First-principles data

Within r2SCAN ΔSCF on r2SCAN+rVV10 geometries, a Zr atom (bonded to 4 Cl, and to 2 O of the surface) of intact adsorbed ZrCl4 on amorphous SiO$_2$ with 4.1 OH groups/nm² (coverage = 0.69/nm2) (remark: its lab check passed, but had no case like this; one small patch, and a learned potential made the glass; the surface is metastable, as it has a lower form; its calibration, in a metal, may not carry over; less sure for a transition metal in a compound) is found to have a Zr 3d5/2 binding energy (referenced to the vacuum level of the adsorbate-free surface, calibrated to one measured line) of 188.18 eV.

Within r2SCAN ΔSCF on r2SCAN+rVV10 geometries, a Zr atom (bonded to 4 N) of intact adsorbed Zr(NMe2)4 on pristine molybdenum (110) substrate (coverage = 0.89/nm2) (remark: its lab check passed, but had no case like this; its calibration, in a metal, may not carry over; less sure for a transition metal in a compound) is found to have a Zr 3d5/2 core-electron binding energy (CEBE) from E$_F$ on a scale anchored to one measured line of 179.81 eV.

Within r2SCAN ΔSCF on r2SCAN+rVV10 geometries, hydroxyl-terminated monoclinic ZrO$_2$ ($\bar{1}$11) (terminal OH: 2.3 nm⁻², bridging OH: 2.3 nm⁻², H$_2$O: 2.3 nm⁻²) (remark: its lab check passed, but had no case like this; its calibration, in a metal, may not carry over) is found to have a zirconium 3d5/2 ionisation energy (interior line, approx. 5 Å below the surface, relative to vacuum, calibrated against a single measured line) of 186.20 eV.

Within PBEsol ΔSCF on r2SCAN+rVV10 geometries, a Zr atom (bonded to 3 N and 5 C) of intact adsorbed ZrCp(NMe2)3 on pristine CoSi$_2$(111) terminated by a complete Si–Co–Si triple layer (coverage = 0.91/nm2) (remark: its lab check passed, but had no case like this; its calibration, in a metal, may not carry over; less sure for a transition metal in a compound) is found to have a Zr 3d5/2 core-electron binding energy (CEBE) from E$_F$ on a scale anchored to one measured line of 180.87 eV.

A Zr atom (bonded to 4 O) of gaseous tetraisopropoxozirconium (Zr(OiPr)4) (molecule in isolation) was studied in r2SCAN ΔSCF on r2SCAN+rVV10 geometries (remark: its lab check passed, but lacked some of these elements; its calibration, in a metal, may not carry over; less sure for a transition metal in a compound), where its Zr 3d5/2 binding energy (referenced to the vacuum level, calibrated to one measured line) equals 186.58 eV.

A Zr atom (bonded to 4 Cl, and to 2 O of the surface) of intact adsorbed ZrCl4 on bare monoclinic HfO2(-111) (coverage 0.76 per nm²) was studied in PBEsol ΔSCF on r2SCAN+rVV10 geometries (remark: its lab check passed, but had no case like this; partly dissociated, with a bond stretched by over 18%; its calibration, in a metal, may not carry over; less sure for a transition metal in a compound), where its Zr 3d5/2 binding energy (referenced to the vacuum level of the adsorbate-free surface, calibrated to one measured line) equals 187.11 eV.

Within PBEsol ΔSCF on r2SCAN+rVV10 geometries, a Zr atom (in C11H24N3Zr; bonded to 3 N and 5 C, and to O of the surface) of reacted ZrCp(NMe2)3 (turned into C11H24N3Zr (with H from the slab, on Ga and O)) on amorphous InGaZnO$_4$ with 6.9 OH groups/nm² (coverage = 0.86/nm2) (remark: its lab check passed, but had no case like this; one small patch, and a learned potential made the glass; the surface is metastable, as it has a lower form; its calibration, in a metal, may not carry over; other products may be lower; less sure for a transition metal in a compound) is found to have a Zr 3d5/2 binding energy (referenced to the vacuum level of the adsorbate-free surface, calibrated to one measured line) of 186.15 eV.

A Zr atom (bonded to 4 I) of gaseous zirconium tetraiodide (ZrI4) (molecule in isolation) was studied in HSE06 ΔSCF on r2SCAN+rVV10 geometries (remark: its lab check passed, but lacked some of these elements; its calibration, in a metal, may not carry over; less sure for a transition metal in a compound), where its Zr 3d5/2 binding energy (referenced to the vacuum level, calibrated to one measured line) equals 188.08 eV.

A Zr atom (bonded to 4 N) of gaseous tetrakis(ethylmethylamido)zirconium (Zr(NEtMe)4) (isolated molecule) was studied in r2SCAN ΔSCF on r2SCAN+rVV10 geometries (remark: its lab check passed, but lacked some of these elements; its calibration, in a metal, may not carry over; less sure for a transition metal in a compound), where its Zr 3d5/2 binding energy (referenced to the vacuum level, calibrated to one measured line) equals 185.15 eV.

Within PBEsol ΔSCF on r2SCAN+rVV10 geometries, a Zr atom (bonded to 3 N and 5 C) of intact adsorbed ZrCp(NMe2)3 on pristine iridium (111) substrate (coverage = 0.98/nm2) (remark: its lab check passed, but had no case like this; its calibration, in a metal, may not carry over; at best metastable, as a reacted form is lower; less sure for a transition metal in a compound) is found to have a Zr 3d5/2 core-electron binding energy (CEBE) from E$_F$ on a scale anchored to one measured line of 180.42 eV.

Within r2SCAN ΔSCF on r2SCAN+rVV10 geometries, a Zr atom (bonded to 4 N, and to O of the surface) of intact adsorbed Zr(NMe2)4 on hydroxylated α-Al$_2$O$_3$(0001) surface with 15.3 bridging OH groups per nm² (coverage = 0.73/nm2) (remark: its lab check passed, but had no case like this; its calibration, in a metal, may not carry over; less sure for a transition metal in a compound) is found to have a Zr 3d5/2 binding energy (referenced to the vacuum level of the adsorbate-free surface, calibrated to one measured line) of 184.80 eV.

Within RPBE ΔSCF on r2SCAN+rVV10 geometries, a Zr atom (bonded to 4 Cl, and to Ni of the surface) of intact adsorbed ZrCl4 on bare NiAl(110) surface (coverage = 1.08/nm2) (remark: its lab check passed, but had no case like this; its calibration, in a metal, may not carry over; less sure for a transition metal in a compound) is found to have a Zr 3d5/2 core-electron binding energy (CEBE) from E$_F$ on a scale anchored to one measured line of 180.47 eV.

A Zr atom (bonded to 4 N) of gaseous tetrakis(dimethylamido)zirconium (Zr(NMe2)4) (molecule in isolation) was studied in HSE06 ΔSCF on r2SCAN+rVV10 geometries (remark: its lab check passed, but lacked some of these elements; its calibration, in a metal, may not carry over; less sure for a transition metal in a compound), where its Zr 3d5/2 binding energy (referenced to the vacuum level, calibrated to one measured line) equals 185.22 eV.

A Zr atom (bonded to 4 N, and to 3 Rh of the surface) of intact adsorbed Zr(NMe2)4 on bare Rh(111) (coverage 1.01 per nm²) was studied in RPBE ΔSCF on r2SCAN+rVV10 geometries (remark: its lab check passed, but had no case like this; its calibration, in a metal, may not carry over; less sure for a transition metal in a compound), where its Zr 3d5/2 core-electron binding energy (CEBE) from E$_F$ on a scale anchored to one measured line equals 179.88 eV.